Simulation summary

Crystal; Symmetry; System; Functional; Result
Fe3As; P63/mmc; (0001) surface, 10.5 Å film; PBEsol+DMFT; "largest long-lived d-shell local moment in the paramagnetic state 2.343 μ_B; largest unscreened (instantaneous) d-shell local moment 2.638 μ_B"
Mn5Al8 intermetallic; #160; -; PBEsol+DMFT; "largest long-lived d-shell local moment in the paramagnetic state 0.774 μ_B; largest unscreened (instantaneous) d-shell local moment 2.103 μ_B"
chromium nickel telluride (CrNi3Te4); #215; neutral Ni_Cr, 32-atom cell; PBEsol+DMFT; "largest long-lived d-shell local moment in the paramagnetic state 0.646 μ_B; largest unscreened (instantaneous) d-shell local moment 2.255 μ_B"
CrFe2Rh intermetallic; #139; -; PBEsol+DMFT; "largest long-lived d-shell local moment in the paramagnetic state 0.941 μ_B; largest unscreened (instantaneous) d-shell local moment 2.245 μ_B; m*/m_band 2.041"
Mo3ReS6Te2; #1; Cl_S (site 6 of 6), 1 in 12; PBEsol+DMFT; "largest long-lived d-shell local moment in the paramagnetic state 0.143 μ_B; largest unscreened (instantaneous) d-shell local moment 1.754 μ_B"
K2AgCuF6; I4/mmm; neutral He interstitial, 30-atom cell; PBEsol+DMFT; "largest long-lived d-shell local moment in the paramagnetic state 0.692 μ_B; largest unscreened (instantaneous) d-shell local moment 0.990 μ_B"
nickel silicide (Ni3Si); #221; Cr_Ni, 1 in 24; PBEsol+DMFT; "largest long-lived d-shell local moment in the paramagnetic state 2.806 μ_B; largest unscreened (instantaneous) d-shell local moment 3.202 μ_B"
Mn3Cu3Se8; R-3m; Fe substituting for Cu (4-fold site), 1 in 6; PBEsol+DMFT; "largest long-lived d-shell local moment in the paramagnetic state 3.029 μ_B; largest unscreened (instantaneous) d-shell local moment 3.305 μ_B"